DFT results

D023 HfAl3(100) (I4/mmm, tetragonal) (4.0 Å film) was studied in PBE, where its electron work function equals 3.97 eV.
CuPt-type In0.5Ga0.5As(11-20) (10.4 Å film) was studied in PBEsol, where its specific surface energy equals 0.56 J m⁻².
zinc-blende MgSe(110) (6.3 Å film) was studied in PBEsol, where its ionization potential equals 5.96 eV.
Within SCAN, ordered In0.75Ga0.25N(010) (Cm, monoclinic) (3.4 Å film) (remark: doubtful: it includes the strain energy of another functional's geometry) is found to have a specific surface energy of 1.26 J m⁻².
A mercury-for-indium substitution (site 3 of 3) in ordered In1.5Al0.5O3 (R3, rhombohedral) (1 in 12) was studied in optB88-vdW, where its net spin magnetization integrated over the cell equals 1 μ_B and its max. atomic spin moment ms equals 0.123 μ_B.
Within PBEsol+D3, Ga3PAsSb(11-20) (P3m1, trigonal) (8.1 Å film) (remark: doubtful: it includes the strain energy of another functional's geometry) is found to have a specific surface energy of 0.78 J m⁻².
The (110) surface of Ti2GaAl (P4/mmm) (6.0 Å film) was studied in PET-OMat-S (machine-learned potential), where its specific surface energy equals 1.51 J m⁻².
Within PBE, ordered Mg0.5Zn0.5O(11-20) (R3m, rhombohedral) (8.2 Å film) is found to have a conduction band minimum below the vacuum level of 3.64 eV.
Within PBEsol, an arsenic-for-sulfur substitution (site 4 of 4) in LiAgP2S6 (C2, monoclinic) (16.7% As) is found to have a unit-cell parameter a of 10.74 Å, a lattice parameter b of 6.990 Å, a c-axis length of 6.402 Å, an avg. dopant–NN distance of 2.204 Å and a per-atom volume change ΔV/V0 of -0.545 %.
Within SevenNet-0 (machine-learned potential), a neutral arsenic-on-indium antisite defect (site 1 of 3) in ordered In0.75Ga0.25As (P1, triclinic) (32-atom cell, from the pure elements) is found to have a defect formation energy of 1.02 eV.
Pt2S2SeTe (Pm, monoclinic) was studied in PBE+D3(BJ), where its density of states within about 0.4 eV of the Fermi energy equals 0.243 states/eV per atom.
Within PBE, HfPdSi(001) (Pnma, orthorhombic) (15.2 Å film) is found to have a specific surface energy of 2.33 J m⁻².
Within PBEsol, a phosphorus-for-carbon substitution in BeSiCO (Pmm2, orthorhombic) (1 in 8) is found to have a unit-cell parameter a of 3.041 Å, a lattice parameter b of 3.063 Å, a c-axis length of 4.000 Å, a ⟨dNN⟩ (dopant site, 4-fold coordination) of 2.076 Å and a per-atom volume change ΔV/V0 of 4.545 %.
Within PBE, YInAl2O6 (R3, rhombohedral) is found to have an atomic volume of 11.2 Å³/atom.
Sn substituting for Si in Co3NiSi8 (Pm-3m) (1 in 16) was studied in PET-OMAD-S (machine-learned potential), where its substitution energy equals 1.62 eV.
Ti4CN3 (P4/mmm) was studied in PET-OMat-S (machine-learned potential), where its ΔEf equals -1.58 eV/atom.
SnGeS2Se2 (Pm, monoclinic) was studied in PBE+D3(BJ), where its unit-cell parameter a equals 5.872 Å, its lattice parameter b equals 3.633 Å and its c-axis length equals 6.309 Å.
Within r2SCAN+D3(BJ), the (110) facet of nantokite (CuCl) (5.6 Å film) (remark: doubtful: it includes the strain energy of another functional's geometry) is found to have a specific surface energy of 0.16 J m⁻².
Within PBEsol, ordered In0.5Ga0.5N(100) (Pmn21, orthorhombic) (10.2 Å film) (remark: doubtful: it includes the strain energy of another functional's geometry) is found to have a specific surface energy of 1.48 J m⁻².
AuPdZn2(110) (Fm-3m, cubic) (6.6 Å film) was studied in PBE, where its density of states within about 0.2 eV of the Fermi energy equals 0.371 states/eV per atom.
Experimentally, ZrN (Fm-3m) has a work function of 3.9 eV. The (10-10) surface of ZrN (P63/mmc) (11.1 Å film) was studied in PBE, where its electron work function equals 3.41 eV.
An iridium-for-ruthenium substitution in RuNiAl2 (P4/mmm, tetragonal) (1 in 8) was studied in PBE, where its unit-cell parameter a equals 3.004 Å, its c-axis length equals 5.722 Å, its ⟨dNN⟩ (dopant site, 14-fold coordination) equals 2.739 Å and its per-atom volume change ΔV/V0 equals 0.003 %.
TiCoSi (P-62m, hexagonal) was studied in PBEsol, where its density of states within about 0.4 eV of the Fermi energy equals 0.732 states/eV per atom.
An arsenic-for-sulfur substitution in wurtzite CdS (P63mc, hexagonal) (1 in 24) was studied in LDA (remark: doubtful), where its net spin magnetization integrated over the cell equals 0.000 μ_B and its max. atomic spin moment ms equals 0.000 μ_B.
Within r2SCAN, a sheet of Hf3TiS8 is found to have a ΔEf of -1.73 eV/atom.
CoNiSi2 (Pmc21, orthorhombic) was studied in PBE, where its unit-cell parameter a equals 3.135 Å, its lattice parameter b equals 5.821 Å, its c-axis length equals 5.239 Å, its ρ equals 6.038 g/cm3, its average nearest-neighbor distance equals 2.277 Å and its minimum atomic pair distance r_min equals 2.262 Å.
In4GaP2As3(11-20) (R3m, rhombohedral) (4.2 Å film) was studied in PET-OMat-S (machine-learned potential), where its specific surface energy equals 0.38 J m⁻².
Within PBEsol, a neutral Mn vacancy in MnCo4Ni3 (P-4m2) (32-atom cell) is found to have a density of states within about 0.4 eV of the Fermi energy of 1.267 states/eV per atom, a spin polarization near the Fermi level of -38.29 %, a net spin magnetization integrated over the cell of 41.74 μ_B and a max. atomic spin moment ms of 2.800 μ_B.
As measured, In (I4/mmm) has a mean surface energy of 0.63 J/m² (generally measured just below the melting point). Within WC, the (0001) surface of In (P63/mmc) (19.0 Å film) (remark: doubtful: it includes the strain energy of another functional's geometry) is found to have a specific surface energy of 0.43 J m⁻².
FeSi-type PtGa(001) (9.9 Å film) was studied in r2SCAN, where its specific surface energy equals 1.15 J m⁻².
Within LDA, a sheet of GeSb2Se4 (R3m, rhombohedral) (2 layers) is found to have an energy of cleavage of 0.50 J m⁻².
A sheet of ordered MoTe1.5S0.5 (Cm, monoclinic) (2 layers) was studied in LDA (remark: doubtful), where its conduction band minimum below the vacuum level equals 4.80 eV.